Simulation summary

PBEsol on r2SCAN+rVV10 geometries predicts that an unsupported (100) nanosheet comprising 6 cationic layers of orthorhombic Pca21-ZrO2 (polar axis c, 1×2 cell, bare, doped with 1 Y for Zr and 1 interstitial H per 51 Å² cell, dopants in the middle layers) (remark: not checked against measurements; the doped film is only metastable) has a solution energy, taking up bixbyite Y2O3 and H2O and giving off monoclinic ZrO2 of 0.183 eV per Y and a magnitude of the doping-induced change in the vacuum-level step of 0.33 eV.